DFT results

* CaScAu4, (110) thin film, about 10 Å thick, with Ag for the outermost Au: DFT (PBEsol) mean nearest-neighbor separation 2.832 angstrom, thickness excluding van der Waals radii 8.498 angstrom, distance from a substituted site to the nearest host atom in the film 2.766 angstrom
* AuGaS2 [R-3m, #166], (11-20)-oriented surface, 3.6 Å film: HSE06 hybrid DFT mean nearest-neighbor separation 2.301 angstrom, slab thickness between the outermost nuclei 2.235 angstrom, shortest interatomic distance 2.284 angstrom